r2SCAN molecular dynamics predicts that the recoil ejection of MoS from the surface of initially clean Mo(110) with 4.8 S atoms added per nm² (kick along the outward normal to the group MoS as a whole with ligands that it shared with its neighbours, which has 10 Mo-Mo, 1 Mo-S and 2 S-Mo bonds to the surface and whose Mo lies 1.74 Å below the highest atom, 0.84 nm² cell at 0 K, one trajectory after a recoil of 11.47 eV) has a pull-back force on MoS at 13.99 fs of 4.48 eV/Å, a pull-back force on MoS at 27.81 fs of 3.68 eV/Å, a pull-back force on MoS at 42.6 fs of 3.14 eV/Å, a pull-back force on MoS at 59.45 fs of 2.47 eV/Å, a pull-back force on MoS at 79.73 fs of 2.29 eV/Å and a pull-back force on MoS at 105.84 fs of 1.92 eV/Å.